DFT results

formula & space group & system & experiment & method & remark & result \\
\hline
Sn7Ge3Si2 & P3m1 & - & - & HSE06 & - & volume 29 Å³ per atom \\
Cd3Hg2Se5 & I-4m2 & -1% uniaxial strain along [100] & - & Stillinger-Weber (force field) & - & volume 28 Å³ per atom \\
Ba$_2$Lu$_2$O$_5$ & P4/mmm & - & - & r2SCAN & without LO-TO splitting & highest phonon wavenumber at q = 0 (without LO–TO splitting) 724 cm-1 \\
NbRhPtPd & I$\bar{4}$m2 & - & - & PBEsol & - & room-temperature resistivity 20 μΩ-cm \\
YNbO$_4$ (yttrium orthoniobate) & I4$_1$/amd & - & YNbO4 (M fergusonite (monoclinic), C2/c): highest zone-centre phonon = 815 cm⁻¹ (powder, Raman-active modes only, Raman spectroscopy) & r2SCAN+D3(BJ)-ATM & without LO-TO splitting & highest phonon wavenumber at q = 0 (without LO–TO splitting) 912 cm-1 \\
HfZr$_2$S$_3$Se$_3$ & P3m1 & - & - & vdW-DF3-opt2 & - & calculated minimum vertical band gap 1.195 eV \\
Pt3SSe2Te3 & P3m1 & - & - & r2SCAN+rVV10 & - & lowest optical-branch frequency at the BZ center (negative for an imaginary mode) 24.90 cm-1 \\
Zr4GaO2S & P-6m2 & - & - & PBEsol & - & formation energy from the elements -1.8 eV/atom \\